Computed values

The reaction Hf(NMe2)4 → C8H23HfN4* + H* (by C-H scission, on the surface's metal atoms; Hf(NMe2)4 = tetrakis(dimethylamido)hafnium) at a full inhibitor layer of aniline (bound by aniline → C6H6N* + ½ H2; 3.5 per nm²), less one molecule per cell, on W(110), with half a layer of O in threefold hollows (2×1) (1.70 nm² cell) was studied in r2SCAN+rVV10, where its reacting C-H distance at the transition state equals 1.64 Å, its reacting H-W distance at the transition state equals 2.12 Å and its reacting C-W distance at the transition state equals 3.55 Å.
The reaction HfCp2Me2 → C12H15Hf* + H* (by C-H scission; HfCp2Me2 = bis(cyclopentadienyl)dimethylhafnium) at a full inhibitor layer of bis(dimethylamino)dimethylsilane (bound by SiMe2(NMe2)2 → SiC6H17N2* + ½ H2; 1.9 per nm²) on bare Ru(0001) surface (supercell area of 1.57 nm²) was studied in r2SCAN+rVV10 (remark: an unconfirmed saddle; the inhibitors move aside, over an unknown barrier), where its reacting C-H distance at the transition state equals 1.55 Å, its reacting H-Ru distance at the transition state equals 1.68 Å and its reacting C-Ru distance at the transition state equals 2.13 Å.
Within r2SCAN+rVV10, the reaction Ru(EtCp)2 → C14H17Ru* + H* (by C-H scission; Ru(EtCp)2 = bis(ethylcyclopentadienyl)ruthenium) at a full inhibitor layer of butyltrihydroxysilane (bound by Si(nBu)(OH)3 → SiC4H11O3* + ½ H2; 5.4 per nm²), less one molecule per cell, on bare Cu(111) surface (supercell area of 1.48 nm²) (remark: an unconfirmed saddle; the inhibitors move aside, over an unknown barrier; the reference layer relaxed to a lower form) is found to have a reacting C-H distance at the transition state of 1.92 Å, a reacting H-Cu distance at the transition state of 1.63 Å and a reacting C-Cu distance at the transition state of 2.18 Å.